crystal  system  theory  remark  net number of Ru atoms deposited per unit area per cycle at 400 °C [atoms/nm²]
thermal ALD of ruthenium on the (0001) surface of ruthenium by sequential exposure to (η4-buta-1,3-diene)(η6-ethylbenzene)ruthenium(0) and HCOOH  doses: 10 Pa for 2 s then 100 Pa for 10 s, with 5 s purges, PhEt: ethylbenzene  a mean-field microkinetic model on RPBE//rev-vdW-DF2 (worse than guessing on published processes)  this model missed its lab check; the precursor already loosens a ligand as it lands; the model has no sink for the precursor's carbon, so any that stays limits growth; self-limited growth, with solid C favoured  0.49